First-principles data

the gas-phase reaction In(NiPr2)3 → In(NHiPr)(NiPr2)2 + propene was studied in ωB97M-V//PBE0-D3(BJ) (remark: not checked against measurements), where its reaction enthalpy at 298 K equals 59.4 kJ/mol, its Gibbs energy of reaction at 298 K and 1 bar equals 0.0 kJ/mol, its Gibbs energy of reaction at 500 K and 1 bar equals -41 kJ/mol and its Gibbs energy of reaction at 700 K and 1 bar equals -81 kJ/mol.